Simulation summary

According to GGA-PBEsol, Y4P3Sb (Cmmm, orthorhombic) has a θ_D^el of 372.4 K.

At the GGA-PBEsol level, CsK3Cl4 (Cmmm) shows a θ_D^el of 194.7 K.